We ran r²SCAN on the Rh-Ni-Ga compound Rh2NiGa (P4/mmm, #123) and found that its V_zz(Rh) is 1.54 ×10²¹ V/m², its rhodium electric field gradient (EFG) asymmetry parameter is 0.34, its V_zz(Ni) is 2.83 ×10²¹ V/m², its nickel electric field gradient (EFG) asymmetry parameter is 0.00, its modulus of the nickel nuclear quadrupole coupling e²Qq/h is 11.1 MHz and its frequency of the uppermost Ni NQR line is 5.55 MHz.